According to HSE06 on r2SCAN geometries, an O atom (bonded to 1 In, 1 Ga and 1 Zn; 2.93 Å from the defect) at interstitial H (charge +1; as a hydroxyl; nearest metals In at 2.5 Å, Ga at 2.6 Å, Ga at 2.7 Å, Zn at 2.7 Å and In at 3.0 Å) in InGaZnO4 in the amorphous state (remark: such values missed their lab check; a learned potential made the glass) has a quadrupole coupling C_Q of ¹⁷O of -5.14 MHz.
At the hybrid DFT (HSE06) level, an O vacancy (charge +1; the missing O was bonded to 2 In and 1 Ga; nearest metals Ga at 1.7 Å, In at 2.0 Å, In at 2.1 Å, In at 3.1 Å and Ga at 3.2 Å) in amorphous indium gallium zinc oxide with an atomic ratio of In:Ga:Zn = 4:2:3 (remark: not checked against measurements; a learned potential made the glass) shows an energy relative to the mean of the two neighbouring charge states (positive if this form is never stable) of 1.27 eV.
According to PBEsol on HSE06 geometries, gallium at a substitutional site complexed with zinc at a substitutional site (GaSi–ZnSi) in diamond cubic silicon (charge 0, spin 1/2, about Cs symmetry, nucleus: Si with 1 Zn at 2.32 Å and 3 Si at 2.33 to 2.36 Å, 4.06 Å from the atom with the most spin) (remark: probably depends on the cell's size) has a net spin on the atom (in its Voronoi cell) of 0.007 electrons.
According to HISS, F_O in amorphous In-Zn oxide (In:Zn = 1:1) (former O site (originally 3 × Zn at 1.93/1.95/2.18 Å, 1 × In at 2.05 Å)) (remark: a learned potential made the glass; not checked against measurements; one site in one model) has a reaction energy of filling the O vacancy (negative if favourable) (from ½F2, charge 0 when empty and +1 when filled, Fermi level at the conduction band minimum) of -4.24 eV and a reaction energy of filling the O vacancy (negative if favourable) (from ½F2, charge +2 when empty and +1 when filled, Fermi level at the conduction band minimum) of -4.38 eV.
At the hybrid DFT (HSE06) level, arsenic at the aluminum position (AsAl) in wurtzite aluminum nitride (charge -3, spin 1/2, about C1 symmetry, nucleus: Al with 4 N at 1.84 to 1.92 Å, 2.73 Å from the atom with the most spin) (remark: this charge is never the stable one; the isotropic part lacks core polarization) shows an isotropic ²⁷Al hyperfine coupling a of -8.73 MHz and an axial ²⁷Al hyperfine coupling b (A∥ = a + 2b) of 1.29 MHz.
At the DFT-LDA level, the monoclinic polymorph of ZrO2 (space group P21/c) (+3% biaxial strain relative to the polar phase's (001) plane, lowest-energy orientation for this phase) (remark: not checked against measurements) shows a shortest edge of the pseudocubic cell of 5.067 Å, a middle edge of the pseudocubic cell of 5.167 Å and a longest edge of the pseudocubic cell of 5.370 Å.
According to rev-vdW-DF2//r2SCAN+rVV10, the reaction Ti(NMe2)4 → Ti(NMe2)3* + NMe2* (dissociative adsorption) on (2×2) oxygen-covered Ru(0001) surface at 1/4 monolayer coverage in hcp sites (1.01 nm² supercell) (remark: r2SCAN+rVV10 missed its lab check on barriers; a higher saddle may lie on the way; crowded by its periodic images; other bonds change too; the saddle covers only a later part of the step) has an activation barrier (from the start of the path) of 0.07 eV, a transition-state energy (relative to the separated reactants) of -1.94 eV, a reverse barrier of 0.17 eV and an overall barrier (largest rise from any state to a later one) of 0.07 eV.
According to ωB97X-D3(BJ), gaseous ZnMeF⁻ (doublet, anion of: fluoro(methyl)zinc) (remark: the ion is at best metastable) has a Hirshfeld charge on the Zn atom of -0.06 e, a Hirshfeld charge on the methyl ligand of -0.43 e, a Hirshfeld charge on the F atom of -0.51 e, a Hirshfeld spin population on the Zn atom of 0.77, a Hirshfeld spin population on the methyl ligand of 0.19 and a Hirshfeld spin population on the F atom of 0.04.
According to DFT (r2SCAN), silicon at the nitrogen position (SiN) in hexagonal gallium(III) nitride (charge 0, Cs but nearly C3v symmetry, local vibrational mode: the 2nd highest of 3, in a phonon gap) has a share of the mode's kinetic energy (on the defect's Si) of 0.61, a share of the mode's kinetic energy (on a Ga 2.22 Å from the defect's Si) of 0.13, a share of the mode's kinetic energy (on a Ga 2.23 Å from the defect's Si) of 0.06, a share of the mode's kinetic energy (on a Ga 2.26 Å from the defect's Si) of 0.04 and an angle of the motion from the c axis (for the defect's Si) of 79 degrees.
At the ωB97M-V//ωB97X-D3(BJ) level, gaseous Co(CO)(NO)(CNMe) (name: carbonyl(methyl isocyanide)(nitrosyl)cobalt) (remark: spin-contaminated) shows a vertical ionization energy of 6.81 eV.
At the HSE06 on r2SCAN+rVV10 geometries level, orthorhombic Pca2_1 ZrO2:Ge with Ge on 6.25% of cation sites and the dopants put into adjacent cation planes in turn, the planes normal to the polar phase's c axis (unstressed, Zr30Ge2O64 simulation cell, uniform polarization switching through a tetragonal intermediate structure) (remark: not checked against measurements; the path passes a structure below both polar states) shows a switching barrier of 4.4 meV per formula unit.
According to optB88-vdW//r2SCAN+rVV10, the reaction N-H* + MoO2(acac)2 → N-MoO2(acac)* + Hacac (MoO2(acac)2 = bis(acetylacetonato)dioxomolybdenum) on amorphous Si3N4 with 4.3×10¹⁴ cm⁻² NH2 and 4.3×10¹⁴ cm⁻² NH (surface cell area 2.33 nm²) (remark: r2SCAN+rVV10 missed its lab check on barriers; a lower path may exist; its edge-sharing tetrahedra may be unusually reactive; one patch of a glass that a learned potential made; the slab has a lower form) has an activation barrier (from the adsorbed state) of 0.71 eV and a transition-state energy (relative to the separated reactants) of -0.65 eV.